DFT results

| formula | space group | method | ΔE_mix vs. Pm Cs₃KAu₂P₂ and Pm Cs₃KAu₂As₂ [meV/atom] |
|---|---|---|---|
| Cs3KAu2AsP | Pm | PBEsol+D3(BJ) | 2.414 |